Computed values

Compound & System & Functional & Remark & Binding energy of occupied level 26 (counted from the highest, with levels of like energy grouped) [eV] \\
\hline
gaseous SiF3(OPh) & name: trifluoro(phenoxy)silane & G0W0@ωB97X-D3(BJ)//ωB97X-D3(BJ) & not checked against measurements & 38.9 \\